Compound	System	Functional	Remark	Reaction threshold energy from thermochemistry at 0 K [eV]
gas-phase ion-pair formation e⁻ + 4-MeOC6H4NH2 → C6H6N⁺ (SMILES Nc1cc[c]cc1) + OCH3⁻ + e⁻	parent molecule: 4-methoxyaniline	CCSD(T)//ωB97X-D3(BJ)	not checked against measurements	10.47
gas-phase dissociative electron attachment e⁻ + MnCp(CO)2(NCMe) → MnCp(CO)2⁻ + MeCN	NCMe: acetonitrile	ωB97M-V//ωB97X-D3(BJ)	not checked against measurements; the double hybrid and the other functionals disagree	-0.15
gas-phase dissociative ionization e⁻ + ScCl3(OMe2) → ScCl2(OMe2) + Cl⁺ + 2 e⁻	-	CCSD(T)//ωB97X-D3(BJ)	not checked against measurements	18.32
gas-phase dissociative ionization e⁻ + Te(OiPr)2 → Te(OiPr)⁺ + OiPr + 2 e⁻	-	B2GP-PLYP-D3(BJ)//ωB97X-D3(BJ)	not checked against measurements	10.45
gas-phase ion-pair formation e⁻ + CoCp(CO)(NMe3) → CoCp(CO)⁻ + NMe3⁺ + e⁻	-	ωB97M-V//ωB97X-D3(BJ)	not checked against measurements; a ground state's spin is unsure; spin-contaminated	7.56
gas-phase ion-pair formation e⁻ + LaCl2(OEt) → LaCl(OEt)⁺ + Cl⁻ + e⁻	-	ωB97M-V//ωB97X-D3(BJ)	not checked against measurements	6.99
gas-phase dissociative electron attachment e⁻ + S(OEt)2 → S(OEt)⁻ + OEt	-	CCSD(T)//ωB97X-D3(BJ)	not checked against measurements; a structure keeps a stray imaginary mode	1.07
gas-phase dissociative ionization e⁻ + TeMe(NiPr2) → Te(NiPr2)⁺ + CH3 + 2 e⁻	-	ωB97M-V//ωB97X-D3(BJ)	not checked against measurements; a ground state's spin is unsure; spin-contaminated	9.22
dissociative electron attachment to gas-phase WFCl$_4$ yielding WFCl$_3$⁻ + Cl	-	CCSD(T)//ωB97X-D3(BJ)	not checked against measurements	0.68
the gas-phase dissociative ionization e⁻ + Te(OH)(OtBu) → Te(OH)⁺ + OtBu + 2 e⁻	-	CCSD(T)//ωB97X-D3(BJ)	not checked against measurements	11.14
gas-phase ion-pair formation e⁻ + MgCl(NEtMe) → MgCl⁻ + NEtMe⁺ (rearranged) + e⁻	-	PBE0-D3(BJ)//ωB97X-D3(BJ)	not checked against measurements	6.49
gas-phase dissociative ionization e⁻ + V(O)Et3 → VEt3⁺ (rearranged) + O + 2 e⁻	-	PBE0-D3(BJ)//ωB97X-D3(BJ)	not checked against measurements	12.48
gas-phase ion-pair formation e⁻ + MgPhCl → MgPh⁺ + Cl⁻ + e⁻	-	r²SCAN-D4//ωB97X-D3(BJ)	not checked against measurements	7.88
electron-induced loss of a singly charged chlorine cation from gas-phase WCl$_2$Br$_3$ leaving neutral WClBr$_3$ and 2 free electrons	-	CCSD(T)//ωB97X-D3(BJ)	not checked against measurements; some of this molecule's thresholds have a large triples correction	15.55
gas-phase ion-pair formation e⁻ + TeCl(NHtBu) → TeCl⁻ + NHtBu⁺ (rearranged) + e⁻	-	ωB97M-V//ωB97X-D3(BJ)	not checked against measurements	4.83
gas-phase dissociative electron attachment e⁻ + Te(OH)(OtBu) → Te(OtBu) + OH⁻	-	ωB97M-V//ωB97X-D3(BJ)	not checked against measurements	1.13